DFT results

the reaction Cu(hfac)(vtms)(g) + 2 Al(C2H5)3(g) → CuAl2(s) + vtms(g) + 3/5 CHCCHCCF2(g) + 6 C2H4(g) + 2 CO(g) + 1/2 H2(g) + 24/5 HF(g) (hfac: hexafluoroacetylacetonate, vtms: vinyltrimethylsilane, SiC5H12) was studied in optB88-vdW//rev-vdW-DF2 (remark: this method missed its lab check, putting depositions too far uphill), where its reaction energy (electronic) equals 7.41 eV, its free energy of reaction, ΔG_r, at 200 °C and a partial pressure of 1 bar for each gas equals -1.83 eV, its free energy of reaction, ΔG_r, at 300 °C and a partial pressure of 1 bar for each gas equals -3.58 eV and its free energy of reaction, ΔG_r, at 400 °C and a partial pressure of 1 bar for each gas equals -5.31 eV. the reaction Ni(Me-amd)2(g) + 1/3 Si3H8(g) → NiSi(s) + 2 CH3NC(CH3)NCH2(g) + 7/3 H2(g) (Me-amd: N,N'-dimethylacetamidinate) was studied in r2SCAN+rVV10//rev-vdW-DF2 (remark: this method missed its lab check, putting depositions too far uphill), where its reaction energy (electronic) equals 0.93 eV, its free energy of reaction, ΔG_r, at 200 °C and a partial pressure of 1 bar for each gas equals -1.26 eV, its free energy of reaction, ΔG_r, at 300 °C and a partial pressure of 1 bar for each gas equals -1.64 eV and its free energy of reaction, ΔG_r, at 400 °C and a partial pressure of 1 bar for each gas equals -2.03 eV. Within optB88-vdW//rev-vdW-DF2, the reaction Co(EtCp)2(g) + Si2Cl6(g) + 8 H2(g) → CoSi2(s) + 7 C2H4(g) + 6 HCl(g) (remark: this method missed its lab check, putting depositions too far uphill) is found to have a reaction energy (electronic) of 5.16 eV, a free energy of reaction, ΔG_r, at 200 °C and a partial pressure of 1 bar for each gas of 2.58 eV, a free energy of reaction, ΔG_r, at 300 °C and a partial pressure of 1 bar for each gas of 1.95 eV and a free energy of reaction, ΔG_r, at 400 °C and a partial pressure of 1 bar for each gas of 1.34 eV. the reaction Co(iPr-amd)2(g) + CH3CH2OH(g) → Co(s) + 2 HiPr-amd(g) + CH3CHO(g) (HiPr-amd: N,N'-diisopropylacetamidine, iPr-amd: N,N'-diisopropylacetamidinate) was studied in r2SCAN+rVV10//rev-vdW-DF2 (remark: this method missed its lab check, putting depositions too far uphill), where its reaction energy (electronic) equals -0.34 eV, its free energy of reaction, ΔG_r, at 200 °C and a partial pressure of 1 bar for each gas equals -1.39 eV, its free energy of reaction, ΔG_r, at 300 °C and a partial pressure of 1 bar for each gas equals -1.59 eV and its free energy of reaction, ΔG_r, at 400 °C and a partial pressure of 1 bar for each gas equals -1.80 eV. Within optB88-vdW//rev-vdW-DF2, the reaction 1/2 [ScCl3]2(g) + 4 SiH4(g) → ScSi(s) + 3 SiH3Cl(g) + 7/2 H2(g) (remark: this method missed its lab check, putting depositions too far uphill) is found to have a reaction energy (electronic) of 1.37 eV, a free energy of reaction, ΔG_r, at 200 °C and a partial pressure of 1 bar for each gas of 0.28 eV, a free energy of reaction, ΔG_r, at 300 °C and a partial pressure of 1 bar for each gas of 0.07 eV and a free energy of reaction, ΔG_r, at 400 °C and a partial pressure of 1 bar for each gas of -0.15 eV. the reaction MoH2Cp2(g) + NH3(g) → MoN(s) + 25/6 C2H2(g) + 5/3 CH4(g) was studied in optB88-vdW//rev-vdW-DF2 (remark: this method missed its lab check, putting depositions too far uphill), where its reaction energy (electronic) equals 6.30 eV, its free energy of reaction, ΔG_r, at 200 °C and a partial pressure of 1 bar for each gas equals 2.93 eV, its free energy of reaction, ΔG_r, at 300 °C and a partial pressure of 1 bar for each gas equals 2.29 eV and its free energy of reaction, ΔG_r, at 400 °C and a partial pressure of 1 bar for each gas equals 1.66 eV. Within r2SCAN+rVV10//rev-vdW-DF2, the reaction Ti(N(CH3)2)4(g) + 3/2 SiH3Cl(g) → TiSi(s) + 1/2 SiHCl3(g) + 4 CH3NCH2(g) + 4 H2(g) (remark: this method missed its lab check, putting depositions too far uphill) is found to have a reaction energy (electronic) of 5.37 eV, a free energy of reaction, ΔG_r, at 200 °C and a partial pressure of 1 bar for each gas of 0.87 eV, a free energy of reaction, ΔG_r, at 300 °C and a partial pressure of 1 bar for each gas of 0.09 eV and a free energy of reaction, ΔG_r, at 400 °C and a partial pressure of 1 bar for each gas of -0.70 eV. Within r2SCAN+rVV10//rev-vdW-DF2, the reaction Rh(CH2CHCH2)(CO)2(g) + 17/6 O3(g) → Rh(s) + 3 CO2(g) + 2 CO(g) + 5/2 H2O(g) (remark: this method missed its lab check, putting depositions too far uphill) is found to have a reaction energy (electronic) of -21.73 eV, a free energy of reaction, ΔG_r, at 200 °C and a partial pressure of 1 bar for each gas of -23.98 eV, a free energy of reaction, ΔG_r, at 300 °C and a partial pressure of 1 bar for each gas of -24.46 eV and a free energy of reaction, ΔG_r, at 400 °C and a partial pressure of 1 bar for each gas of -24.93 eV. the reaction Co(CO)4(g) + SiH3N(CH3)2(g) → CoSi(s) + CH3NCH2(g) + 4 CO(g) + 2 H2(g) was studied in r2SCAN+rVV10//rev-vdW-DF2 (remark: this method missed its lab check, putting depositions too far uphill), where its reaction energy (electronic) equals 2.89 eV, its free energy of reaction, ΔG_r, at 200 °C and a partial pressure of 1 bar for each gas equals -0.53 eV, its free energy of reaction, ΔG_r, at 300 °C and a partial pressure of 1 bar for each gas equals -1.15 eV and its free energy of reaction, ΔG_r, at 400 °C and a partial pressure of 1 bar for each gas equals -1.78 eV. Within RPBE//rev-vdW-DF2, the reaction Ti(C6H6)2(g) + 2 SiCl4(g) + 7 H2(g) → TiSi2(s) + C6H6(g) + 3 C2H4(g) + 8 HCl(g) (remark: this method missed its lab check, putting depositions too far uphill) is found to have a reaction energy (electronic) of 3.76 eV, a free energy of reaction, ΔG_r, at 200 °C and a partial pressure of 1 bar for each gas of 2.07 eV, a free energy of reaction, ΔG_r, at 300 °C and a partial pressure of 1 bar for each gas of 1.62 eV and a free energy of reaction, ΔG_r, at 400 °C and a partial pressure of 1 bar for each gas of 1.19 eV. Within rev-vdW-DF2, the reaction 5 Ti(N(CH3)2)2Cl2(g) + 13 SiH3CH3(g) → Ti5Si3(s) + 10 CH3NCH2(g) + 10 SiH3Cl(g) + 3 H2(g) + 13 CH4(g) (remark: this method missed its lab check, putting depositions too far uphill) is found to have a reaction energy (electronic) of 13.32 eV, a free energy of reaction, ΔG_r, at 200 °C and a partial pressure of 1 bar for each gas of 1.48 eV, a free energy of reaction, ΔG_r, at 300 °C and a partial pressure of 1 bar for each gas of -0.73 eV and a free energy of reaction, ΔG_r, at 400 °C and a partial pressure of 1 bar for each gas of -2.95 eV. the reaction 3 Cu(s) + Al(CH3)3(g) → Cu3Al(s) + 3/4 C(s) + 9/4 CH4(g) was studied in optB88-vdW//rev-vdW-DF2 (remark: this method missed its lab check, putting depositions too far uphill), where its reaction energy (electronic) equals -1.83 eV, its free energy of reaction, ΔG_r, at 200 °C and a partial pressure of 1 bar for each gas equals -2.18 eV, its free energy of reaction, ΔG_r, at 300 °C and a partial pressure of 1 bar for each gas equals -2.25 eV and its free energy of reaction, ΔG_r, at 400 °C and a partial pressure of 1 bar for each gas equals -2.32 eV. Within r2SCAN+rVV10//rev-vdW-DF2, the reaction Ti(CH3CH(CH3)O)4(g) → Ti(s) + 3 CH3C(CH3)O(g) + CH3CH2CH3(g) + H2O(g) (remark: this method missed its lab check, putting depositions too far uphill) is found to have a reaction energy (electronic) of 6.13 eV, a free energy of reaction, ΔG_r, at 200 °C and a partial pressure of 1 bar for each gas of 2.61 eV, a free energy of reaction, ΔG_r, at 300 °C and a partial pressure of 1 bar for each gas of 1.95 eV and a free energy of reaction, ΔG_r, at 400 °C and a partial pressure of 1 bar for each gas of 1.29 eV. the reaction WBr5(g) + 5/3 NH3(g) → W(s) + 5/6 N2(g) + 5 HBr(g), per W atom deposited was studied in r2SCAN+rVV10//rev-vdW-DF2 (remark: this method missed its lab check, putting depositions too far uphill), where its reaction energy (electronic) equals 2.65 eV, its free energy of reaction, ΔG_r, at 200 °C and a partial pressure of 1 bar for each gas equals 0.12 eV, its free energy of reaction, ΔG_r, at 300 °C and a partial pressure of 1 bar for each gas equals -0.29 eV and its free energy of reaction, ΔG_r, at 400 °C and a partial pressure of 1 bar for each gas equals -0.70 eV. the reaction Ru(acac)3(g) + Al(CH3)3(g) → RuAl(s) + Hacac(g) + 2 CH3CCC(CH3)O(g) + 3/2 HCHO(g) + 3/2 CH4(g) + 1/2 H2O(g) (Hacac: acetylacetone (enol), acac: acetylacetonate) was studied in rev-vdW-DF2 (remark: this method missed its lab check, putting depositions too far uphill), where its reaction energy (electronic) equals 3.40 eV, its free energy of reaction, ΔG_r, at 200 °C and a partial pressure of 1 bar for each gas equals -0.41 eV, its free energy of reaction, ΔG_r, at 300 °C and a partial pressure of 1 bar for each gas equals -1.14 eV and its free energy of reaction, ΔG_r, at 400 °C and a partial pressure of 1 bar for each gas equals -1.86 eV. Within RPBE//rev-vdW-DF2, the reaction 1/2 [NiCl2]2(g) → Ni(s) + Cl2(g) (remark: this method missed its lab check, putting depositions too far uphill) is found to have a reaction energy (electronic) of 1.18 eV, a free energy of reaction, ΔG_r, at 200 °C and a partial pressure of 1 bar for each gas of 1.05 eV, a free energy of reaction, ΔG_r, at 300 °C and a partial pressure of 1 bar for each gas of 1.03 eV and a free energy of reaction, ΔG_r, at 400 °C and a partial pressure of 1 bar for each gas of 1.01 eV. Within rev-vdW-DF2, the reaction 6/13 ZrAl3(s) + Al(CH3)2Cl(g) → 0.5128 Al4C3(s) + 1/3 AlCl3(s) + 6/13 ZrC(s) + 3 H2(g) (remark: this method missed its lab check, putting depositions too far uphill) is found to have a reaction energy (electronic) of -0.19 eV, a free energy of reaction, ΔG_r, at 200 °C and a partial pressure of 1 bar for each gas of -1.27 eV, a free energy of reaction, ΔG_r, at 300 °C and a partial pressure of 1 bar for each gas of -1.38 eV and a free energy of reaction, ΔG_r, at 400 °C and a partial pressure of 1 bar for each gas of -1.51 eV. Within r2SCAN+rVV10//rev-vdW-DF2, the reaction 2 NiCp2(g) + 3 Al(CH3)3(g) + 13/2 H2(g) → Ni2Al3(s) + 4 CpH(g) + 9 CH4(g) (remark: this method missed its lab check, putting depositions too far uphill) is found to have a reaction energy (electronic) of -10.76 eV, a free energy of reaction, ΔG_r, at 200 °C and a partial pressure of 1 bar for each gas of -9.89 eV, a free energy of reaction, ΔG_r, at 300 °C and a partial pressure of 1 bar for each gas of -9.93 eV and a free energy of reaction, ΔG_r, at 400 °C and a partial pressure of 1 bar for each gas of -9.92 eV. Within r2SCAN+rVV10//rev-vdW-DF2, the reaction 2 MoOCl4(g) + 9/2 H2(g) + NH3(g) → Mo2N(s) + 8 HCl(g) + 2 H2O(g) (remark: this method missed its lab check, putting depositions too far uphill) is found to have a reaction energy (electronic) of 1.26 eV, a free energy of reaction, ΔG_r, at 200 °C and a partial pressure of 1 bar for each gas of -0.52 eV, a free energy of reaction, ΔG_r, at 300 °C and a partial pressure of 1 bar for each gas of -0.91 eV and a free energy of reaction, ΔG_r, at 400 °C and a partial pressure of 1 bar for each gas of -1.28 eV. the reaction Pt(CH3)2(cod)(g) + (CH3)3CNH2(g) → Pt(s) + CH3C(CH2)NH2(g) + 11/2 C2H4(g) (cod: 1,5-cyclooctadiene) was studied in optB88-vdW//rev-vdW-DF2 (remark: this method missed its lab check, putting depositions too far uphill), where its reaction energy (electronic) equals 3.48 eV, its free energy of reaction, ΔG_r, at 200 °C and a partial pressure of 1 bar for each gas equals -0.64 eV, its free energy of reaction, ΔG_r, at 300 °C and a partial pressure of 1 bar for each gas equals -1.41 eV and its free energy of reaction, ΔG_r, at 400 °C and a partial pressure of 1 bar for each gas equals -2.18 eV. Within optB88-vdW//rev-vdW-DF2, the reaction 2 Co(iPr-amd)2(g) + SiH2I2(g) → Co2Si(s) + 2 HiPr-amd(g) + 2 CH3CH(CH3)NCCH2(g) + 2 CH3CN(g) + C2H4(g) + 2 H2(g) + 2 HI(g) (HiPr-amd: N,N'-diisopropylacetamidine, iPr-amd: N,N'-diisopropylacetamidinate) (remark: this method missed its lab check, putting depositions too far uphill) is found to have a reaction energy (electronic) of 4.62 eV, a free energy of reaction, ΔG_r, at 200 °C and a partial pressure of 1 bar for each gas of -2.49 eV, a free energy of reaction, ΔG_r, at 300 °C and a partial pressure of 1 bar for each gas of -3.78 eV and a free energy of reaction, ΔG_r, at 400 °C and a partial pressure of 1 bar for each gas of -5.06 eV. Within optB88-vdW//rev-vdW-DF2, the reaction Cu(dmap)2(g) + 2 [Al(CH3)2Cl]2(g) → Cu(s) + 2 Al(dmap)(CH3)2(g) + 2 Al(CH3)Cl2(g) + 2 CH3(g) (dmap: 1-dimethylamino-2-propoxide) (remark: this method missed its lab check, putting depositions too far uphill) is found to have a reaction energy (electronic) of 1.73 eV, a free energy of reaction, ΔG_r, at 200 °C and a partial pressure of 1 bar for each gas of -0.72 eV, a free energy of reaction, ΔG_r, at 300 °C and a partial pressure of 1 bar for each gas of -1.17 eV and a free energy of reaction, ΔG_r, at 400 °C and a partial pressure of 1 bar for each gas of -1.62 eV. the reaction Zr(CH3O)(MeCp)2(CH3)(g) + 3 Al(C2H5)3(g) → ZrAl3(s) + 2 cyclo[C(CH2)CHCHCHCH](g) + 9 C2H4(g) + CO(g) + 13/2 H2(g) + CH4(g) was studied in RPBE//rev-vdW-DF2 (remark: this method missed its lab check, putting depositions too far uphill), where its reaction energy (electronic) equals 11.06 eV, its free energy of reaction, ΔG_r, at 200 °C and a partial pressure of 1 bar for each gas equals -0.45 eV, its free energy of reaction, ΔG_r, at 300 °C and a partial pressure of 1 bar for each gas equals -2.45 eV and its free energy of reaction, ΔG_r, at 400 °C and a partial pressure of 1 bar for each gas equals -4.44 eV. Within RPBE//rev-vdW-DF2, the reaction Ru(CH3)Cp(CO)2(g) + 8 CH3CH(CH3)OH(g) → Ru(s) + 8 CH3C(CH3)O(g) + 2 CO(g) + 6 CH4(g) (remark: this method missed its lab check, putting depositions too far uphill) is found to have a reaction energy (electronic) of -1.09 eV, a free energy of reaction, ΔG_r, at 200 °C and a partial pressure of 1 bar for each gas of -7.41 eV, a free energy of reaction, ΔG_r, at 300 °C and a partial pressure of 1 bar for each gas of -8.54 eV and a free energy of reaction, ΔG_r, at 400 °C and a partial pressure of 1 bar for each gas of -9.66 eV. Within RPBE//rev-vdW-DF2, the reaction HfBr4(gas) + 3 SiH3N(CH3)2(gas) ⟶ HfSi(solid) + 3 HN(CH3)2(gas) + 2 SiBr2(gas) + 3 H2(gas) (remark: this method missed its lab check, putting depositions too far uphill) is found to have a reaction energy (electronic) of 3.86 eV, a free energy of reaction, ΔG_r, at 200 °C and a partial pressure of 1 bar for each gas of 1.47 eV, a free energy of reaction, ΔG_r, at 300 °C and a partial pressure of 1 bar for each gas of 0.97 eV and a free energy of reaction, ΔG_r, at 400 °C and a partial pressure of 1 bar for each gas of 0.48 eV. the reaction Ni(iPr-amd)2(g) + 2 SiH2I2(g) → NiSi2(s) + 2 CH3CH(CH3)NCHCH3(g) + 2 C2H2(g) + 2 HCN(g) + 3 H2(g) + 4 HI(g) (iPr-amd: N,N'-diisopropylacetamidinate) was studied in RPBE//rev-vdW-DF2 (remark: this method missed its lab check, putting depositions too far uphill), where its reaction energy (electronic) equals 8.90 eV, its free energy of reaction, ΔG_r, at 200 °C and a partial pressure of 1 bar for each gas equals 0.55 eV, its free energy of reaction, ΔG_r, at 300 °C and a partial pressure of 1 bar for each gas equals -0.91 eV and its free energy of reaction, ΔG_r, at 400 °C and a partial pressure of 1 bar for each gas equals -2.37 eV. Within r2SCAN+rVV10//rev-vdW-DF2, the reaction 13/4 W(s) + Al(CH3)3(g) → 1/4 WAl4(s) + 3 WC(s) + 9/2 H2(g) (remark: this method missed its lab check, putting depositions too far uphill) is found to have a reaction energy (electronic) of -0.10 eV, a free energy of reaction, ΔG_r, at 200 °C and a partial pressure of 1 bar for each gas of -2.28 eV, a free energy of reaction, ΔG_r, at 300 °C and a partial pressure of 1 bar for each gas of -2.56 eV and a free energy of reaction, ΔG_r, at 400 °C and a partial pressure of 1 bar for each gas of -2.85 eV. the reaction 1/2 Ni(s) + HI(g) → 1/2 NiI2(s) + 1/2 H2(g) was studied in optB88-vdW//rev-vdW-DF2 (remark: not checked against measurements), where its reaction energy (electronic) equals -0.70 eV, its free energy of reaction, ΔG_r, at 200 °C and a partial pressure of 1 bar for each gas equals -0.25 eV, its free energy of reaction, ΔG_r, at 300 °C and a partial pressure of 1 bar for each gas equals -0.16 eV and its free energy of reaction, ΔG_r, at 400 °C and a partial pressure of 1 bar for each gas equals -0.08 eV. the reaction MoH2Cp2(g) + 2/3 H2(g) → Mo(s) + 10/3 CH3CCH(g) was studied in optB88-vdW//rev-vdW-DF2 (remark: this method missed its lab check, putting depositions too far uphill), where its reaction energy (electronic) equals 4.12 eV, its free energy of reaction, ΔG_r, at 200 °C and a partial pressure of 1 bar for each gas equals 2.30 eV, its free energy of reaction, ΔG_r, at 300 °C and a partial pressure of 1 bar for each gas equals 1.91 eV and its free energy of reaction, ΔG_r, at 400 °C and a partial pressure of 1 bar for each gas equals 1.53 eV. the reaction MoH2Cp2(g) + 2 SiH4(g) → MoSi2(s) + CpH(g) + 3/2 C2H4(g) + C2H2(g) + 3 H2(g) was studied in rev-vdW-DF2 (remark: this method missed its lab check, putting depositions too far uphill), where its reaction energy (electronic) equals 0.43 eV, its free energy of reaction, ΔG_r, at 200 °C and a partial pressure of 1 bar for each gas equals -1.90 eV, its free energy of reaction, ΔG_r, at 300 °C and a partial pressure of 1 bar for each gas equals -2.39 eV and its free energy of reaction, ΔG_r, at 400 °C and a partial pressure of 1 bar for each gas equals -2.89 eV. Within r2SCAN+rVV10//rev-vdW-DF2, the reaction 5 MoH2Cp2(g) + 6 SiH2I2(g) → Mo5Si3(s) + 10 CpH(g) + 3 SiI4(g) + 6 H2(g) (remark: this method missed its lab check, putting depositions too far uphill) is found to have a reaction energy (electronic) of -1.92 eV, a free energy of reaction, ΔG_r, at 200 °C and a partial pressure of 1 bar for each gas of -6.96 eV, a free energy of reaction, ΔG_r, at 300 °C and a partial pressure of 1 bar for each gas of -8.05 eV and a free energy of reaction, ΔG_r, at 400 °C and a partial pressure of 1 bar for each gas of -9.11 eV. 3 ZrI4 + 2 SiCl4 + 6 H2 → ZrSi2 + 2 ZrCl4 + 12 HI (ZrSi2 solid, all other species gaseous) was studied in rev-vdW-DF2 (remark: this method missed its lab check, putting depositions too far uphill), where its reaction energy (electronic) equals 8.09 eV, its free energy of reaction, ΔG_r, at 200 °C and a partial pressure of 1 bar for each gas equals 5.42 eV, its free energy of reaction, ΔG_r, at 300 °C and a partial pressure of 1 bar for each gas equals 4.94 eV and its free energy of reaction, ΔG_r, at 400 °C and a partial pressure of 1 bar for each gas equals 4.47 eV.